First-principles data

PBEsol predicts that a neutral As vacancy (next to 3 Al and 1 Ga) in Ga3Al3N4As2 in P3m1 (36-atom cell, from the pure elements) has a defect formation energy of -0.99 eV.
r2SCAN gives a neutral Ru vacancy in TaRuCo2 in I4/mmm (32-atom cell) a mean radial displacement of the defect's first coordination shell (positive outward) of -0.017 Å and a largest host-atom relaxation distance of 0.104 Å.
r2SCAN gives Nb-site Ti in ordered Ta0.75Nb0.25W in Pmmm (1 in 4) a unit cell dimension a of 3.223 Å, a b lattice parameter of 4.556 Å, a c of 9.121 Å, a mean distance between the dopant and its 8 nearest neighbours of 2.790 Å and a ΔV_atom/V_atom of -0.284 %.
PBEsol predicts that a neutral Ge interstitial in La2Co2GeSi in P4mm (24-atom cell) has an average DOS within approximately ±0.4 eV of the Fermi level of 0.770 states/eV per atom, a spin polarisation near the Fermi level of 3.60 %, a cell spin magnetic moment of 2.417 Bohr magnetons and a maximum local spin moment of 0.555 Bohr magnetons.